| crystal | space group | system | theory | remark | bulk modulus B0 [GPa] | expt. |
|---|---|---|---|---|---|---|
| CoPt3 | Pm-3m | - | AM05 | - | 269 | - |
| Sc4SnSe3 | Cmmm, no. 65 | on the lattice of Sc4GeSe3 | PET-OMat-S (machine-learned potential) | - | 91 | - |
| ScNb2In3 | Cmmm, no. 65 | - | PET-MAD-S 1.6 (machine-learned potential) | - | 92 | - |
| LuPt5As | P4/mmm, no. 123 | - | DFT (PBEsol) | - | 209 | - |
| Ti2NbTe4 | C2/m | - | PET-OMat-S (machine-learned potential) | - | 54 | - |
| SrSnF6 | R-3 | - | PET-MAD-S 1.6 (machine-learned potential) | doubtful: it relaxed to a cell whose proportions differ from the given one's by over 8% | 6 | - |
| TlGaF6 | R-3, no. 148 | - | DFT (PBEsol) | - | 30 | - |
| tantalum ditelluride | R3m, no. 160 | at 6 GPa | r2SCAN+D3(BJ) | - | 75 | - |
| InSnCrCl6 | P3, no. 143 | - | r2SCAN+rVV10 | - | 22 | - |
| AuGaS2 | P4_2/m, no. 84 | - | PET-OMat-S (machine-learned potential) | - | 7 | - |
| IrRuNi4Al6 | I4mm, no. 107 | - | DFT (r2SCAN) | - | 194 | - |
| SrGe2Te3 | P-3m1 | - | HSE12 | - | 46 | - |
| Mg2ZrGeO6 | R3, no. 146 | - | MACE-MPA-0 (machine-learned potential) | - | 169 | - |
| AsNO | I2_12_12_1, no. 24 | on the lattice of PNO | DFT (PBEsol) | - | 72 | - |
| B2 MgY | Pm-3m, no. 221 | - | HSE12+SOC | - | 45 | bulk modulus = 42 GPa (Voigt average from measured stiffnesses) |
| Ta5Ru | C2/m, no. 12 | - | MACE-MPA-0 (machine-learned potential) | - | 253 | - |
| InSH | P-6m2, no. 187 | on the lattice of ScSH | DFT (PBEsol) | - | 186 | - |
| In3GaAsSb3 | Pm | - | PET-MAD-S 1.6 (machine-learned potential) | - | 47 | - |
| RePtS3Se | P3m1 | - | rVV10 | doubtful: the cell is unstable against strain in DFT | 48 | - |
| Ni2GaS3 | Cc, no. 9 | - | PET-OMat-S (machine-learned potential) | - | 90 | - |
| ordered Hg0.5Zn0.5Te | P6_3mc, no. 186 | - | DFT (PBEsol) | - | 45 | - |
| Mg5Ag6Ga | Immm, no. 71 | - | PET-MAD-S 1.6 (machine-learned potential) | - | 70 | - |
| In3GaBAs5 | R3m, no. 160 | - | PET-OMat-S (machine-learned potential) | - | 57 | - |
| NbPt | P4/nmm | - | DFT (r2SCAN) | - | 226 | - |